Simulation summary

We ran B2GP-PLYP-D3(BJ)//ωB97X-D3(BJ) on the splitting of a free FeI2(CO)3 molecule into neutral FeI(CO)3 and I fragments (remark: not checked against measurements; a ground state's spin is unsure) and found that its bond dissociation energy (BDE) at 0 K is 0.88 eV.
When vacancy-mediated migration of Si in hexagonal NbN (space group P-6m2) (substitutional on the N site, paired with V_N) is calculated with optB86b-vdW on r²SCAN geometries (remark: not checked against measurements; activation energies built on it missed their lab check), the Em in the (001) plane is 3.37 eV, the upper bound on the 3D migration barrier is 5.73 eV and the highest saddle-point energy for solute jumps, relative to the most stable solute–vacancy pair is 2.21 eV.
When the gas-phase reaction SnH3(NMe2) → SnH2 + HNMe2 is calculated with r²SCAN-D4//PBE0-D3(BJ) (remark: not checked against measurements), the reaction enthalpy ΔHr at T = 298 K is 73.8 kJ mol⁻¹.
When gaseous PCl2(NCO) is calculated with PBE0-D3(BJ), the μ is 0.62 D, the energy of the highest occupied molecular orbital is -8.07 eV, the computed frontier orbital energy gap is 6.65 eV, the zero-point vibrational correction is 45.7 kJ mol⁻¹, the standard molar entropy at 298 K is 362 J/(mol K) and the harmonic vibrational frequency of the most intense IR band is 2385 cm⁻¹.
We ran r²SCAN with half a core hole on a hydroxyl's O at interstitial H (charge +1) in amorphous In-Zn oxide (In:Zn = 1:1) (remark: such values missed their lab check; a learned potential made the glass; some sites aren't minima in HSE06; most sites include a lasting rearrangement of the glass) and found that its O K-edge XANES onset at 0.25 Mb (mean of the 3 sites with 1 In and 2 Zn nearest neighbours, broadened by 1 eV, energy scale aligned to the measured ZnO peak) is 533.67 eV, its arithmetic mean of the oxygen K-edge onsets of the 3 sites whose bonding environment is 3 Zn (defined at 0.25 Mb, 1 eV spectral broadening, energy axis calibrated with the measured ZnO peak) is 533.54 eV, its O K-edge XAS centroid (528–548 eV, 1 eV broadening, calibrated to the measured ZnO peak, averaged over 15 sites) is 539.90 eV, its lowest O K-edge XAS centroid among 15 sites (528–548 eV window, 1 eV broadening, aligned to the experimental peak of ZnO) is 539.21 eV, its center of gravity of the O K-edge absorption spectrum between 528 and 548 eV (broadened by 1 eV, calibrated against the measured peak of ZnO, highest of 15 sites) is 540.30 eV and its 1σ of the O K-edge XANES centroid (N = 15 sites) is 0.26 eV.
We ran ωB97X-D3(BJ) on gaseous Cu(OAc)⁺ (doublet, cation of: (acetato)copper) and found that its zero point energy (ZPE) is 1.383 eV, its lowest harmonic vibrational wavenumber is 20 cm⁻¹ and its max. harmonic vib. freq. is 3200 cm⁻¹.
When the gas-to-solid reaction forming one NiSi2(s) from Ni(CO)4(g) and 2 SiH3N(CH3)2(g), with 2 HN(CH3)2(g), 4 CO(g) and 2 H2(g) as by-products is calculated with r²SCAN+rVV10//rev-vdW-DF2 (remark: this method missed its lab check, putting depositions too far uphill), the E_elec(products) − E_elec(reactants) is 2.05 eV, the free energy change of the reaction at 200 °C, 1 bar of each gas is -1.06 eV, the free energy change of the reaction at 300 °C, 1 bar of each gas is -1.67 eV and the free energy change of the reaction at 400 °C, 1 bar of each gas is -2.28 eV.
We ran ωB97X-D3(BJ) on the reactant complex of the gas-phase silylation CuCl + SiHCl3 → Cu(SiCl3) + HCl (singlet) and found that its length of the Cu–Cl bond that is cleaved in the reaction is 2.09 Å, its MBO of the Cu–Cl bond that breaks in the reaction is 0.97, its length of the H–Si bond that is cleaved in the reaction is 1.46 Å, its MBO of the H–Si bond that breaks in the reaction is 0.95, its distance between the Cu and Si atoms that become bonded in the reaction is 2.93 Å and its Cu-Si MBO (bond formed on reaction) is 0.08.
When a C atom (bonded to 3 H and Si; C-Si 1.85 Å) of intact adsorbed SiMe2(NMe2)2 on dried amorphous SiO2, with strained, exposed Si and 1.4 free OH per nm² (coverage 0.69 per nm²) is calculated with PBEsol ΔSCF on r²SCAN+rVV10 geometries (remark: not checked against measurements; one small patch, and a learned potential made the glass; the surface is metastable, as it has a lower form), the C 1s core-level binding energy minus that of C bonded to 3 H and one Si in SiMe2(NMe2)2(g) is 1.11 eV.
When Co at the Hf position (CoHf) in monoclinic HfO2 (space group P21/c) (charge +2, spin 3/2, about C1 symmetry, nucleus: Co with 6 O at 1.84 to 1.97 Å, part of the defect and with the most spin) is calculated with DD-PBE0 on HSE06 geometries (remark: transition-metal guests' couplings missed their lab check; a lower, rearranged state exists; the ground state is unsure; the orbital term is left out, and may be large), the one-third of the trace of the ⁵⁹Co hyperfine tensor is -52.2 MHz and the axial part (A∥ − A_iso)/2 of the ⁵⁹Co hyperfine coupling is -62.8 MHz.
We ran HSE06 on r²SCAN+rVV10 geometries on the tetragonal (P42/nmc) phase of ZrO2 doped with Sc on 18.8% of cation sites, with 4.69% of the O sites vacant for charge compensation (σ = 0, single SQS configuration, Zr26Sc6O61) (remark: not checked against measurements) and found that its computed electronic band gap (counting any defect levels) is 5.5 eV.
When W segregated to the coincidence interface between Mo(001) and TiN(001) (substituting on the most open Mo site, one solute atom per 0.79 nm², matched at 8:9 surface cells, rotated by 45°, TiN strained by -0.7% and -0.7%) is calculated with r²SCAN (remark: not checked against measurements; an idealized interface, with no sites tried inside the TiN), the solute segregation energy, referenced to a substitutional site in bulk Mo (negative values favour segregation) is 0.24 eV.
We ran rev-vdW-DF2 on Ti(NH2)Br3 adsorbed on TiN(100) exposing both N and Ti atoms and found that its shortest Ti–N bond length between adsorbate and surface is 1.95 Å, its shortest titanium-titanium bond from adsorbate to surface is 2.95 Å, its shortest Br–Ti bond length between adsorbate and surface is 2.69 Å, its shortest N–Ti bond length between adsorbate and surface is 2.17 Å, its maximum Ti-Br bond length within the adsorbate is 2.57 Å and its internal Ti-N bond length of the adsorbate is 2.06 Å.
When an In atom (bonded to 6 O at 2.07 to 2.62 Å) in a-InGaZnO (In:Ga:Zn = 3:1:2) (pristine, quenched model 6) is calculated with r²SCAN with semicore states (remark: such values missed their lab check, which had only other elements; a learned potential made the glass), the C_Q (e²qQ/h) of ¹¹⁵In is -227 MHz.
We ran transition-state theory on HSE06-D3(BJ)//r²SCAN+rVV10 on TiI4 adsorbed on amorphous Si3N4 with 4.3 NH2 and 4.3 NH per nm² (1.16 nm² cell) (remark: not checked against measurements; one patch of a glass that a learned potential made; the slab has a lower form) and found that its Arrhenius activation energy of molecular desorption at 250 °C is 1.74 eV, its log10 k_des (k_des in s⁻¹) for desorption of the intact molecule at 150 °C is -2.8, its log10 k_des (k_des in s⁻¹) for desorption of the intact molecule at 250 °C is 1.1, its log10 k_des (k_des in s⁻¹) for desorption of the intact molecule at 350 °C is 3.8 and its log10 k_des (k_des in s⁻¹) for desorption of the intact molecule at 450 °C is 5.7.
We ran r²SCAN on N at the C position neighboring As at the Si position (NC–AsSi) in 4H-SiC (space group P63mc) (polytype 4H, defect charge 0, positions: Si (4-fold C coordination, 1.88-1.89 Å) and C (4-fold Si coordination, 1.88-1.90 Å)) and found that its mean QTAIM charge q(Si) of 2 atoms 2.2 Å from the centre of the defect is 2.81 e, its Bader charge of one Si atom 2.3 Å from the defect center is 2.81 e, its mean QTAIM charge q(C) of 3 atoms 2.7 Å from the centre of the defect is -2.33 e, its Bader charge of one C atom 2.9 Å from the defect center is -2.70 e, its mean QTAIM charge q(Si) of 2 atoms 3.3 Å from the centre of the defect is 2.73 e and its mean QTAIM charge q(C) of 2 atoms 3.5 Å from the centre of the defect is -2.75 e.
When dissociative ionization of gaseous MnBr(CO)2 to MnBr(CO)⁺ + CO + 2e⁻ by electron impact is calculated with r²SCAN-D4//ωB97X-D3(BJ) (remark: not checked against measurements), the thermodynamic threshold energy at 0 K is 8.31 eV.
When the initial uptake of B2H6 with no inhibitor on bare Si(100), with buckled dimers (p(2×2)) versus amorphous Si2N2O with 1.7 NH2, 3.4 OH and 3.4 NH per nm² (at 10 Pa precursor) is calculated with transition-state theory on r²SCAN+rVV10 (no better than guessing on published processes) (remark: this method missed its lab check on sticking probabilities; first steps on ideal surfaces, not a film's selectivity; one patch of a glass that a learned potential made; the slab has a lower form; this approach missed its lab check on selectivity; uptake on Si2N2O may be too low; uptake on bare Si may be too low), the Δlog₁₀(uptake rate) at 400 °C (bare Si minus Si2N2O) is 5.4.
We ran PBE0-D3(BJ)/SMD//B3LYP-D4 with no outer waters on the aqueous conversion of [Cu(H3SiO4)2(H2O)4] (octahedral, doublet, ligand bound by 2 O, protonated at O ×6) to [Cu(H3SiO4)2(H2O)3] (square pyramidal, doublet, ligand bound by 2 O, protonated at O ×6) (balanced by liquid water; ligand, in any protonation state: silicate) (remark: not checked against measurements) and found that its Gibbs energy change under standard-state conditions at 25 °C is -13.7 kJ mol⁻¹.
When Au at the Sc position (AuSc) in L12 Al3Sc is calculated with r²SCAN (remark: not checked against measurements), the P_min, lowest principal value of the elastic dipole tensor Pij (P > 0 for expansion) is 1.2 eV, the second-largest principal component of the elastic dipole tensor (positive if the defect expands the lattice) is 1.2 eV and the P1 (elastic dipole principal values ordered P1 ≥ P2 ≥ P3, positive for dilatation of the crystal) is 3.0 eV.
We ran r²SCAN on antipolar orthorhombic (Pbca) ZrO2 with La on 6.25% of the cation sites and compensating vacancies on 1.56% of the O sites, with the dopants filling adjacent cation planes in turn, normal to the polar phase's c axis (stress-free, Zr30La2O63 cell) (remark: not checked against measurements) and found that its shortest edge length of the pseudo-cubic unit cell is 5.080 Å, its pseudocubic lattice parameter bpc, with apc ≤ bpc ≤ cpc is 5.135 Å and its long-axis lattice parameter of the pseudocubic cell is 5.291 Å.
When a carbon dangling bond back-bonded to three silicon atoms near the interface of Al2O3 with the (0001) face of 4H-SiC (1.0 Å into the 4H-SiC from interface 2, the C face, (000-1), of 4H-SiC against Al2O3, total charge 0, reaction: among the atoms of C• + H2, a step that breaks C-H and Al-H and forms C-H, Al-H and Al-H) is calculated with r²SCAN + harmonic transition-state theory (remark: one path at one site in one model; a more direct path may be much lower; an end point may not be fully relaxed; more than one step, with one saddle converged; only H's modes are counted; no tunnelling; the same calculation in HSE06 missed its lab check), the reverse-rate isotope ratio, H over D, at T = 125 °C is 2.5 and the reverse-rate isotope ratio, H over D, at T = 400 °C is 1.8.
We ran HSE06 on r²SCAN geometries on an In atom (bonded to 6 O at 2.09 to 2.24 Å) in amorphous ternary oxide containing indium and gallium in a mole ratio of 1 to 2 (pristine, quenched model 1) (remark: such values missed their lab check, which had only other elements; a learned potential made the glass) and found that its C_Q (e²qQ/h) of ¹¹⁵In is 179 MHz.
We ran transition-state theory on ωB97M-V//r²SCAN+rVV10 on MoO2Cl2 adsorbed on a full inhibitor layer of acetylacetone (enol) (bound by Hacac + OH* → C5H7O2* + H2O; 3.0 per nm²), less one molecule per cell, on hydroxylated monoclinic ZrO2(-111), with 4.5 bridging OH per nm² (1.33 nm² cell) (remark: not checked against measurements; the reference layer relaxed to a lower form; with estimated vibrations) and found that its Arrhenius activation energy of molecular desorption at 400 °C is 1.47 eV, its log10 k_des (k_des in s⁻¹) for desorption of the intact molecule at 250 °C is 4.5, its log10 k_des (k_des in s⁻¹) for desorption of the intact molecule at 400 °C is 7.7 and its log10 k_des (k_des in s⁻¹) for desorption of the intact molecule at 550 °C is 9.7.